Calculated properties

DFT-PBEsol predicts that Cd₂Be₂SSe₃ (space group Amm2) (remark: without LO-TO splitting) has an ω_max(Γ) of 503 cm⁻¹.

DFT-r2SCAN predicts that Mg₃Pt₂Au (space group P4/mmm) (remark: without LO-TO splitting) has an ω_max(Γ) of 317 cm⁻¹.

EAM (force field) gives Co2AgAl (space group P3m1) (+2% uniaxial strain along [1-100], other dimensions held) (remark: without LO-TO splitting) an ω_max(Γ) of 287 cm⁻¹.

DFT-PBEsol gives Mg₂PtAg (space group P4/mmm) (remark: without LO-TO splitting) an ω_max(Γ) of 289 cm⁻¹.

PET-OMat-S (machine-learned potential) predicts that HfWSi (space group Fmmm) (remark: without LO-TO splitting) has an ω_max(Γ) of 424 cm⁻¹.

rev-vdW-DF2 gives NbRuSi (space group P-6m2) (remark: without LO-TO splitting) an ω_max(Γ) of 360 cm⁻¹.

DFT-r2SCAN predicts that BeAg₂TiSe₄ (space group I-4) (at 2 GPa) (remark: without LO-TO splitting) has an ω_max(Γ) of 462 cm⁻¹.

SevenNet-0 (machine-learned potential) gives BaTiN₂ (space group P4/nmm) (remark: without LO-TO splitting) an ω_max(Γ) of 755 cm⁻¹.